Computed values

| Formula | Space group | Theory | Mean density of states in a window of roughly ±0.2 eV centred on EF [states/eV per atom] | ⟨vF⟩ [10⁵ m/s] | Voigt–Reuss–Hill shear modulus [GPa] | Hill Young's modulus EH [GPa] | C11 [GPa] | C12 [GPa] |
|---|---|---|---|---|---|---|---|---|
| Zn2ZrY | #123 | DFT (PBEsol) | 0.849 | 2.436 | 37.23 | 97.87 | 112.5 | 75.27 |